Formula  System  Method  Remark  Bulk-referenced electron affinity (average of the two surfaces) [eV]
a free-standing (110) film of 6 cation layers cut from tetragonal (P42/nmc) HfO2  indexed on a 3.6 × 3.6 × 5.2 Å cell, bare, held to its symmetry  one-shot HSE06 on r2SCAN+rVV10 orbitals and geometries  not checked against measurements; keeps its phase only while its symmetry is held; the k-mesh can miss a band edge  2.67
slab model of the monoclinic ZrO2 (001) surface (P21/c, free-standing, 6 cation layers)  with 1 × (3 O replaced by 2 N) on each face per 27 Å² cell  HSE06 on r2SCAN+rVV10 geometries  not checked against measurements; the k-mesh can miss a band edge  3.40
slab model of the monoclinic Hf0.5Zr0.5O2 (111) surface (P21/c, free-standing, 4 cation layers)  Hf and Zr in alternate planes, bare  r2SCAN+rVV10  not checked against measurements; the k-mesh can miss a band edge  3.03
a free-standing (001) film of 6 cation layers cut from brookite (Pbca) TiO2  indexed on a 9.2 × 5.4 × 5.1 Å cell, with 3 H2O taken up on each face per 50 Å² cell  one-shot HSE06 on r2SCAN+rVV10 orbitals and geometries  not checked against measurements; sensitive to the arrangement of H; one-shot gaps come out too wide in this compound; the k-mesh can miss a band edge  3.36